* β-Ga2O3 (C2/m) with Ta on 2.5% of the Ga sites (9.5×10²⁰ cm⁻³), periodic array of neutral dopants, site beside 6 O, at the undoped r2SCAN lattice, site symmetry m, no spin-orbit coupling: TASK on r2SCAN geometries (remark: not checked against measurements) minority-channel Ta d-level centroid in the conduction band, E − E_VBM 6.08 eV, bottom of the minority-spin Ta d level in the conduction band above the valence band edge 5.69 eV, E_top of the minority-spin Ta d conduction-band level − E_VBM 6.41 eV, occupancy of the minority-spin Ta d level in the conduction band 0.0 %, Ta character of the minority-spin Ta d resonance in the conduction band 64 %